Computed values

formula	space group	case	functional	result
CsLiBr2	P4/nmm	-	r2SCAN+rVV10	E_form -1.90 eV atom⁻¹
NiRhBiTe	#156	-	r²SCAN	cell volume per atom 19.7 A^3/atom
lead disulfide	#140	-	r2SCAN+rVV10	mass per unit volume 6.42 g/cm³; formation energy with respect to competing phases 27 meV per atom; atomisation energy per atom 3.51 eV atom⁻¹
CaRh2B2	Fddd	(011) surface	r2SCAN+rVV10	E_surf 2.05 J m⁻²